Formula & Space group & Case & Theory & Result \\
\hline
WSi2 & No. 139 & isolated [110] nanowire with a diameter of 0.82 nm, made, 18 atoms per repeat, as W6Si12 & DFT-r2SCAN & broken-bond fraction of the ideal bulk-truncated structure (bulk bonds ≤ 3.13 Å) 31 %; proportion of under-coordinated atoms in the unrelaxed, as-cut geometry 89 % \\
MoP & No. 187 & isolated [10-10] nanowire with a diameter of 0.81 nm, made, 20 atoms per repeat, as Mo10P10 & DFT-r2SCAN & broken-bond fraction of the ideal bulk-truncated structure (bulk bonds ≤ 2.94 Å) 32 %; proportion of under-coordinated atoms in the unrelaxed, as-cut geometry 80 % \\